First-principles data

[r2SCAN meta-GGA] AgInSe₂ in R3̄m, no. 166, Sc substitutional on Ag, 25% Sc: density of states within about 0.4 eV of the Fermi level = 0.221 states/eV per atom
[PET-MAD-S 1.6 (machine-learned potential)] RbScF₂Cl₂ in P4/mmm, no. 123: volume = 23.2 Å³ per atom
[rVV10] 2H-MoTe2 in P63/mmc, V substituting for Mo, 1 in 8: substitution energy = 0.05 eV
[TASK] Mg₃Cd₃S₅Se in Pm, no. 6, neutral Cd monovacancy (next to 3 S and 1 Se), 24-atom cell (remark: doubtful: the moment doesn't fit the electron count, so bands are partly filled on this k-mesh): net spin moment of the cell = 1.789 μB, largest spin moment on one atom = 0.381 μB
[HSE06 hybrid DFT] Ag4In4Se5S3 in P1: formation energy = -0.55 eV per atom
[r2SCAN meta-GGA] Ca₃Ni₇B₂ in C2/m, no. 12, Co substitutional on Ni (12-fold site), 1 in 21: density of states within about 0.4 eV of the Fermi level = 0.470 states/eV per atom
[SCAN+rVV10] Ag₂Cu₃ in R3̄m, no. 166: density of states within about 0.2 eV of the Fermi level = 0.279 states/eV per atom
[DFT (PBEsol)] Sn₃GeSi₉C in Cm, no. 8: computed band gap = 0.00 eV
[HSE06 hybrid DFT] Nb₃Mo₂Ru, slab model of the (010) surface, about 14 Å thick ({110} on the underlying cubic axes), with Co for the outermost Ru: density of states within about 0.2 eV of the Fermi level = 0.508 states/eV per atom, spin polarisation near the Fermi level = -5.48 %
[HSE06 hybrid DFT] BeV₂O₆ in C2, no. 5, neutral Be self-interstitial, 36-atom cell (remark: doubtful: differences from other cells or methods may come from unequal k-meshes, smearings or other settings): largest spin moment on one atom = 0.774 μB
[r2SCAN meta-GGA] MgYIn in P31m, no. 157, Cd substitutional on Mg, 1 in 9: density of states within about 0.4 eV of the Fermi level = 0.267 states/eV per atom
[HSE06 hybrid DFT] PbSnSTe in P2₁/m, no. 11, (010) surface plane, 8.6 Å film: computed band gap = 1.50 eV